Simulation summary

formula, symmetry, case, functional, result
Po6 Tl2 U3, C2/m, -, r²SCAN+rVV10, mean Bader charge (U) 1.59 e; mean Bader charge (Tl) 0.43 e; mean Bader charge (Po) -0.94 e
In2 Sn2 Sr1, R-3m, -, r2SCAN, nearest neighbours (Sn–Sn) 2.88 Å; nearest neighbours (In–Sn) 3.04 Å; nearest neighbours (Sr–Sn) 3.48 Å
Cr1 Ge2 O8 Pa1, I-4m2, -, r²SCAN+U, hole mass (in the ab plane) 3.5 m_e; hole mass (along c) 4.1 m_e
K2Os(NO)(NO2)2Cl3, P21/m, -, r2SCAN, energy above hull 87 meV/atom; cohesive energy 3.98 eV/atom; density 3.11 g/cm³; formation energy with spin-orbit coupling -0.953 eV/atom
tin sesquiselenide, Cc, 119Sn Mössbauer spectrum, r²SCAN+rVV10, mean isomer shift against CaSnO3 or SnO2 2.54 mm/s
I6 Po1 Rb2, I4/m, -, r²SCAN+rVV10, mean electron mass 0.55 electron masses
Ca2Cu4SbAs3, P-4m2, -, r2SCAN, bulk modulus 83 GPa
Ga5 Mg5 Sn1, P-6m2, -, r2SCAN, resistivity times mean free path along worst axis 23.2 ×10⁻¹⁶ Ω m²